alpha-Al2O3 (R-3c), Pt on Al's site, net spin 1 μB at charge -2 and 0 μB at charge -3; r2SCAN meta-GGA (remark: one charge is never the lowest (negative U); this method missed its lab check); ε(2-/3-) − Ev: 5.24 eV; Ec − ε(2-/3-): 1.91 eV
an extra Rh atom in amorphous AlN, mean over cells' lowest sites; r2SCAN meta-GGA (remark: not checked against measurements; a learned potential made the glass); ε(+/0) − Ev: 1.01 eV; ε(0/-) − Ev: 1.27 eV
interstitial niobium within the layer of free-standing single-layer 2H-MoS₂; HSE06 hybrid DFT (remark: the same atoms are lower as another defect; such values missed their lab check); ε(2+/+) − Ev: -0.44 eV; Ec − ε(2+/+): 2.66 eV; CTL (+2/+1) w.r.t. vacuum: -6.81 eV; ε(+/0) − Ev: 0.41 eV; Ec − ε(+/0): 1.81 eV; CTL (+1/0) w.r.t. vacuum: -5.97 eV
AlInP₂ (P4̄m2, #115), substitutional Rh on the Al site (Rh_Al); DD-RSH-CAM (remark: less sure for a partly filled d or f shell; a lower state may be missing); ε(+/0) − Ev: 0.48 eV; Ec − ε(+/0): 1.90 eV; ε(0/-) − Ev: 1.00 eV; Ec − ε(0/-): 1.37 eV
diamond cubic silicon, Te substitutional neighboring a Ga substitutional (Te_Si–Ga_Si), most stable geometry for each charge state; r2SCAN meta-GGA; ε(+/0) − Ev: 0.74 eV; pressure coefficient of ε(+1/0) − EV: -11 meV/GPa; pressure coefficient of the (+1/0) transition level relative to the conduction band, as depth below the CBM: -7 meV/GPa
β-silicon nitride, substitutional P on the Si site neighboring substitutional Mg on the Si site (P_Si–Mg_Si), most stable geometry for each charge state; HSE06 hybrid DFT (remark: not checked against measurements); ε(0/-) − Ev: 0.90 eV; pressure coefficient of ε(0/-1) − EV: -1 meV/GPa; pressure coefficient of the (0/-1) transition level relative to the conduction band, as depth below the CBM: 15 meV/GPa
monoclinic hafnia (P2₁/c, #14), substitutional Lu on the Hf site neighboring substitutional In on the Hf site (Lu_Hf–In_Hf), total magnetic moment 1 μB for q = -1 and 0 μB for q = -2, metastable configuration at q = -2; r2SCAN meta-GGA (remark: one charge is never the lowest (negative U); the pair isn't bound at some charges; this method missed its lab check); ε(-/2-) − Ev: 0.36 eV; Ec − ε(-/2-): 4.22 eV
ferroelectric SrBi2Ta2O9, Ir dopant on a Bi site; r²SCAN with HSE06 band edges (remark: spin-orbit coupling matters here, and is left out; less sure for a partly filled d or f shell; an unsure finite-size correction; the carriers may be the host's own; a charge may not be stable; the host's gap is unsure); ε(6+/4+) − Ev: 0.74 eV; Ec − ε(6+/4+): 3.03 eV
magnesium aluminum oxide spinel, interstitial Mn atom (Mnᵢ); DD-RSH-CAM (remark: a lower state may be missing; less sure for a partly filled d or f shell; a charge may not be stable; the host's gap may be too wide; this method missed its lab check); ε(-/3-) − Ev: 9.12 eV; Ec − ε(-/3-): 0.11 eV
ZnMgSe₂ (P4̄m2, #115), substitutional Ni on the Mg site (Ni_Mg), atomically ordered alloy; HSE06 hybrid DFT (remark: less sure for a partly filled d or f shell; the host's gap may be too narrow; this method missed its lab check); ε(0/-) − Ev: 2.26 eV; Ec − ε(0/-): 0.69 eV
4H-silicon carbide, interstitial C neighboring substitutional B on the Si site (Cᵢ–B_Si), most stable geometry for each charge state; r2SCAN meta-GGA (remark: its two charges lie on unlike sites or axes; not checked against measurements); ε(0/-) − Ev: 2.33 eV; pressure coefficient of ε(0/-1) − EV: -5 meV/GPa; pressure coefficient of the (0/-1) transition level relative to the conduction band, as depth below the CBM: 7 meV/GPa
β-gallium(III) oxide, substitutional Na on the Ga site (Na_Ga), Ga site with O coordination number 6 and average bond distance 2.00 Å, supercell moment 2 μB for charge +2, 1 μB for charge +1; DD-r²SCAN; ε(2+/+) − Ev: 1.30 eV; Ec − ε(2+/+): 4.25 eV
1T-hafnium disulphide, substitutional Cu on the Hf site (Cu_Hf); HSE06 hybrid DFT (remark: less sure for a partly filled d or f shell; this method missed its lab check); ε(+/-) − Ev: 0.18 eV; Ec − ε(+/-): 1.69 eV
ZB gallium(III) arsenide, substitutional Cl on the As site (Cl_As), total magnetic moment 0 μB for q = +2 and 1 μB for q = +1; r2SCAN meta-GGA (remark: one charge is never the lowest (negative U); one charge would lose its carrier to a band; this method missed its lab check); ε(2+/+) − Ev: 1.00 eV; Ec − ε(2+/+): -0.05 eV
HfSiO4 (I41/amd), interstitial As; HSE06 hybrid DFT (remark: a lower state may be missing; the host's gap may be too narrow; this method missed its lab check); ε(3+/+) − Ev: 3.68 eV; Ec − ε(3+/+): 3.56 eV; ε(+/-) − Ev: 4.15 eV; Ec − ε(+/-): 3.10 eV; ε(-/3-) − Ev: 5.11 eV; Ec − ε(-/3-): 2.14 eV
Y₃Al₅O₁₂ garnet, substitutional Cu on the Y site (Cu_Y); HSE06 hybrid DFT (remark: less sure for a partly filled d or f shell; the host's gap may be too narrow; this method missed its lab check); ε(0/-) − Ev: 1.21 eV; Ec − ε(0/-): 5.07 eV; ε(-/2-) − Ev: 4.01 eV; Ec − ε(-/2-): 2.28 eV